Calculated properties

| Compound | Symmetry | System | Functional | VBM depth below vacuum [eV] |
|---|---|---|---|---|
| N3 Sc2 Y1 | P-3m1 | (10-10) surface, 11.3 Å slab | DFT (PBEsol) | 3.17 |